Calculated properties

- AgCu2SbS4 (space group I-42m): r2SCAN magnitude of e²qQ/h at the S site 27.2 MHz, max. NQR freq. (S) 13.7 MHz
- CdBr2·2H2O (space group C2/m): r2SCAN+rVV10 magnitude of e²qQ/h at the Br site 87.9 MHz, max. NQR freq. (Br) 45.9 MHz
- Mn3GeC (space group Pm-3m): r2SCAN magnitude of e²qQ/h at the Ge site 16.0 MHz, max. NQR freq. (Ge) 2.67 MHz, principal EFG component V_zz at the C site 0.11 ×10²¹ V/m², carbon electric field gradient (EFG) asymmetry parameter 0.00
- Pd3K2S4 (space group Fddd): r2SCAN magnitude of e²qQ/h at the S site 2.98 MHz, max. NQR freq. (S) 1.67 MHz
- NbPd6Cu (space group P4/mmm): r2SCAN magnitude of e²qQ/h at the Cu site 4.39 MHz, max. NQR freq. (Cu) 2.20 MHz
- monoclinic Cr2NaK3O8: r2SCAN magnitude of e²qQ/h at the Cr site 5.66 MHz, max. NQR freq. (Cr) 3.05 MHz
- PdNiSrSb2 (space group P4/nmm): r2SCAN magnitude of e²qQ/h at the Ni site 3.78 MHz, max. NQR freq. (Ni) 1.89 MHz, principal EFG component V_zz at the Pd site -2.75 ×10²¹ V/m², palladium electric field gradient (EFG) asymmetry parameter 0.00, magnitude of e²qQ/h at the Pd site 43.9 MHz, max. NQR freq. (Pd) 13.2 MHz
- NbHTeSe (space group R3m): r2SCAN+rVV10 magnitude of e²qQ/h at the H site 0.042 MHz, max. NQR freq. (H) 0.031 MHz, principal EFG component V_zz at the Te site -8.56 ×10²¹ V/m², tellurium electric field gradient (EFG) asymmetry parameter 0.00, principal EFG component V_zz at the Se site -3.06 ×10²¹ V/m², selenium electric field gradient (EFG) asymmetry parameter 0.00